## Hg₂Sn₄Se₂STe₃ (space group Pm, #6)
HSE06 hybrid DFT results
density: 6.549 g/cm³
mean distance to the nearest neighbour: 2.771 Å
lattice constant a: 7.635 Å
lattice constant b: 4.413 Å
lattice constant c: 11.19 Å
β of the conventional cell: 102.9 °

## Ni₃Fe₅B₄ (space group Amm2, #38), V_Fe× defect (site 1 of 4), 36-atom supercell, elemental reference states
HSE06 hybrid DFT results
remark: doubtful: it includes the strain energy of another functional's geometry
defect formation energy: 1.3 eV

## BaRuO4 (space group P21/c), N substituting for O (site 4 of 4), 1 in 16
DFT (PBEsol) results
remark: doubtful
calculated widest gap near the Fermi level: 1.593 eV

## Mo₅V₃N₈ (space group P3̄m1, #164), S_N defect (next to 3 Mo and 3 V), 1 in every 16 substituted
DFT (PBEsol) results
density of states within about 0.4 eV of the Fermi level: 0.479 states/eV per atom

## Pd₂Co₃ (space group P6₃/mmc, #194)
MACE-MPA-0 (machine-learned potential) results
energy of formation: 0.1 eV/atom

## ScY₃La₃Se₈ (space group R3̄m, #166), Sc_La× defect, 30-atom supercell, elemental reference states
r2SCAN+SOC results
remark: doubtful: it includes the strain energy of another functional's geometry
defect formation energy: 1.2 eV

## Hf₂Ge (space group I4/mcm, #140), Nb_Hf defect, 1 in every 16 substituted
r2SCAN+SOC results
density of states within about 0.4 eV of the Fermi level: 0.378 states/eV per atom

## ZrSbSe (space group C2/m, #12), Mo_Sb defect, 1 in every 10 substituted
v2-sregTM results
density of states within about 0.4 eV of the Fermi level: 0.326 states/eV per atom

## InAgAu (space group P3m1, #156), V_Au× defect (site 2 of 4), 48 atoms/cell
r2SCAN+SOC results
remark: doubtful
density of states within about 0.4 eV of the Fermi level: 0.282 states/eV per atom

## WZrO₄ (space group I4₁/amd, #141)
HSE12 results
density of states within about 0.4 eV of the Fermi level: 0.101 states/eV per atom

## Ag₅Y₂Mg (space group I4/mmm, #139)
r2SCAN+D3(BJ) results
density of states within about 0.4 eV of the Fermi level: 0.498 states/eV per atom

## Hf₂S₂SeTe (space group Pm, #6)
r2SCAN+D3(BJ) results
lattice constant a: 6.346 Å
lattice constant b: 3.739 Å
lattice constant c: 6.442 Å
density: 6.830 g/cm³
mean distance to the nearest neighbour: 2.609 Å
β of the conventional cell: 93.28 °